Calculated properties

- a-InGaZnO4 (cooling rate 270 K/ps), In atom (bonded to 6 O; 2.69 Å from the defect) at an O vacancy (charge +2; the missing O was bonded to 3 In and 1 Ga; nearest metals In at 2.2 Å, In at 2.3 Å, Ga at 2.3 Å, In at 2.7 Å and In at 3.4 Å): r2SCAN (remark: not checked against measurements; a learned potential made the glass; the structure isn't a minimum in HSE06; without the cell's charged background, about 0.2 eV higher per unit of positive charge; with the core hole its sign may differ) initial-state In 1s binding-energy shift (relative to its element's mean in the defect-free film) 0.12 eV, initial-state In 1s binding-energy shift (relative to the same atom without the defect) -0.04 eV